Simulation summary

p(2×1)-O/Mo(110) (0.5 ML, threefold hollow), C atom (in CO; bonded to O, and to 2 Mo of the surface) of reacted Mo(CO)6 (split into C5MoO5 (on Mo and O) and CO (on Mo)), 0.89 nm⁻² coverage; r2SCAN+rVV10 (remark: other products may be lower); bond length C-O 1.16 Å; shortest bond length C-Mo (to the surface) 2.01 Å; longest bond length C-Mo (to the surface) 2.50 Å; height above the adsorbate-free surface's top heavy atom 0.6 Å
α-cristobalite SiO2(101) with 4.9 single silanols per nm², C atom (in C10H25HfN2O; bonded to O and 3 C) of the adsorbed product of the step O-Hf(NEtMe)3* + tBuOH → O-Hf(NEtMe)2(OtBu)* + HNEtMe (earlier: Hf(NEtMe)4 binds at O-H and loses NEtMe as HNEtMe), coverage 0.61 per nm²; r2SCAN+rVV10 (remark: the product may have lower forms); bond length C-O 1.44 Å; shortest bond length C-C 1.52 Å; longest bond length C-C 1.53 Å; height above the adsorbate-free surface's top heavy atom 2.3 Å